Calculated properties

Task: estimate the r2SCAN+U result for YCdCr2O8 in I-4m2.
Answer: worst-axis ρ_0λ 526 ×10⁻¹⁶ Ω m² and current spin polarization 100 %

Q: What does r²SCAN give for Gd3Mg3CuIn2 in P-62m, no. 189?
A: The worst-axis ρ_0λ is 59.6 ×10⁻¹⁶ Ω m².